Simulation summary

| crystal | symmetry | system | experiment | functional | result |
|---|---|---|---|---|---|
| B1 aluminum nitride | - | under an applied pressure of 20 GPa | AlN (wurtzite, P63mc) at ambient pressure: refractive index 2.15 (300 K, infrared) | HSE06+BSE | 589 nm refractive index with excitonic contributions included 2.331 |
| Ni₂AgAl₃ | Cmmm, #65 | - | - | DFT-HSE06 | DOS within ~0.2 eV of EF 0.212 states/eV per atom; G_VRH 59.06 GPa; Hill Young's modulus EH 156.0 GPa; polycrystalline Poisson's ratio ν (Hill average) 0.321; longitudinal sound velocity vl (polycrystalline) 5.909 km s⁻¹; speed of sound (shear waves, polycrystal) 3.034 km s⁻¹ |
| MgCdPd3Si | R3m | +1.6% uniaxial strain along [1-100] | - | DFT-r2SCAN | c-axis length 11.21 Å; ρ_calc 8.231 g/cm^3; mean nearest-neighbor separation 2.563 Å; shortest bond length from Si to its first coordination sphere 2.447 Å; first-shell Si bond distance (max.) 2.457 Å; average transverse strain -0.452 % |
| Y2HfN2 | C2/m | - | - | optB88-vdW | DOS within ~0.4 eV of EF 0.600 states/eV per atom |